DFT results

Formula; System; Functional; Breaking C–C bond length in the transition state [Å]; Magnitude of the imaginary vibrational wavenumber at the saddle point, slab kept rigid [cm^-1]; Q_ads^TS (Bader, net) [e]; ZPE correction to E_a,fwd [eV]
the reaction CH3C* → CH3* + C* on Al-terminated D023-ZrAl3(110); -; rev-vdW-DF2; 2.22; 432; -2.35; -0.09
the reaction CCHCC* → CHC* + C2* on Ir(100); -; rev-vdW-DF2; 2.11; 451; -0.91; -0.09
cyclo[CCH(O)CH₂CH₂CCHCHCH]_ad → CHCHCCH(O)CH₂CH₂CCH_ad on the (100) surface of Rh; -; rev-vdW-DF2; 1.91; 558; -0.94; -0.07
reaction acac* → CH3C(CH)O* + CH3CO* on Co/Si-terminated CoSi2(110); acac: acetylacetonate; rev-vdW-DF2; 2.16; 145; -1.97; -0.06